With MS0, we obtain for a Si substitutional on As in MgPt₅As (No. 123) (1 out of 4) a substitutional energy of -0.78 eV.

With GGA-PBEsol, we obtain for a Bi substitutional on Te (site 2 of 2) in ordered WSSe₀.₅Te₀.₅ (No. 156) (1 out of 6) (remark: doubtful: it includes the strain energy of another functional's geometry) a substitutional energy of 1.18 eV.

With HSE06, we obtain for an isolated sheet of PbSnSe₂ (No. 160) (1 layer thick) (remark: doubtful) an ionisation energy of 6.10 eV.

Calculations on neutral interstitial O in SrPd₂ZnGa (No. 119) (25-atom simulation cell) with GGA-PBEsol yield a near-Fermi-level density of states (DOS, window half-width ≈ 0.4 eV) of 0.403 states/eV per atom.